First-principles data

V_O+F near the SiO2/Si0.75Ge0.25(110) interface, with the Si0.75Ge0.25 strained to Si, within non-crystalline SiO2, 0.3 Å from interface no. 1 by HSE06 hybrid DFT (remark: one site in one model; shallow levels aren't counted) → stable charge state q at EF = EV (Si0.75Ge0.25) 1 e, q (EF at Si0.75Ge0.25 CBM) -1 e